DFT results

vdW-DF-cx run on pyrite-type platinum diarsenide finished: P-wave velocity = 5.06 km/s, transverse sound velocity = 2.92 km/s, characteristic Debye temperature Θ = 366 K [experiment: Debye temperature = 325 K (approximate)]
vdW-DF-cx run on L12 Cu3Au (Pm-3m) finished: P-wave velocity = 4.34 km/s, transverse sound velocity = 2.08 km/s, characteristic Debye temperature Θ = 293 K [experiment: Debye temperature = 284 K]
revPBE run on A7 elemental antimony finished: P-wave velocity = 2.98 km/s, transverse sound velocity = 1.80 km/s, characteristic Debye temperature Θ = 174 K [experiment: longitudinal speed of sound = 3.14 km/s (rhombohedral, 293 K), transverse speed of sound = 1800 m/s, or 1.8 km/s (295 K), Debye temperature = 210 K (approximate value)]
RPBE run on AlB2-type tantalum diboride (P6/mmm) finished: P-wave velocity = 6.74 km/s, transverse sound velocity = 3.96 km/s, characteristic Debye temperature Θ = 618 K [experiment: Debye temperature = 545 K]
vdW-DF3-opt2 run on hcp hafnium metal (P63/mmc) finished: P-wave velocity = 3.71 km/s, transverse sound velocity = 2.01 km/s, characteristic Debye temperature Θ = 239 K [experiment: longitudinal speed of sound = 3840 m/s (polycrystal), transverse speed of sound = 2000 m/s (hcp), Debye temperature = 252 K (99.96% purity)]
revPBE run on LaTi2Al20 (Fd-3m) finished: P-wave velocity = 7.13 km/s, transverse sound velocity = 4.32 km/s, characteristic Debye temperature Θ = 545 K
vdW-DF2 run on perovskite gadolinium manganite finished: P-wave velocity = 5.47 km/s, transverse sound velocity = 2.99 km/s, characteristic Debye temperature Θ = 423 K [experiment: Debye temperature = 474 K (orthorhombic, 300 K)]
revTPSS run on AlB2-type magnesium diboride (P6/mmm) finished: P-wave velocity = 10.9 km/s, transverse sound velocity = 6.84 km/s, characteristic Debye temperature Θ = 1034 K [experiment: Debye temperature = 920 K (calorimetric, effective value from 300 K specific heat)]
SCAN run on ThCr2Si2-type LaPd2As2 finished: P-wave velocity = 4.42 km/s, transverse sound velocity = 2.16 km/s, characteristic Debye temperature Θ = 268 K [experiment: Debye temperature = 261 K (ThCr2Si2 type, collapsed tetragonal, calorimetric)]
PBE run on yttrium gallium garnet (YGG) finished: P-wave velocity = 6.81 km/s, transverse sound velocity = 3.78 km/s, characteristic Debye temperature Θ = 547 K [experiment: Debye temperature = 585 K (garnet, from elastic constants)]
AM05 run on zinc-blende ZnS (F-43m) finished: P-wave velocity = 5.42 km/s, transverse sound velocity = 2.92 km/s, characteristic Debye temperature Θ = 357 K [experiment: longitudinal speed of sound = 5.51 km/s (β), transverse speed of sound = 2.56 km/s (sphalerite), Debye temperature = 315 K (cubic, 300 K)]